DFT results

reaction Ir(EtCp)(chd)* → Ir(cyclo[CH2CHCHCHCHCH])(EtCp)* + H* on Ir(111) precovered with 5.0 O per nm², 1.61 nm² cell, chd: 1,3-cyclohexadiene / RPBE//rev-vdW-DF2 (remark: any barrier to entering the layer is left out) / saddle-point energy with respect to the gaseous reactant 0.64 eV
HI* → H* + I* on CH2CHCHCH2-precovered Ru(0001) (2.0 CH2CHCHCH2/nm²), 1.02 nm² surface supercell / optB88-vdW//rev-vdW-DF2 (remark: the same calculation in rev-vdW-DF2 missed its lab check on clean surfaces' barriers; any barrier to entering the layer is left out) / saddle-point energy with respect to the gaseous reactant -0.51 eV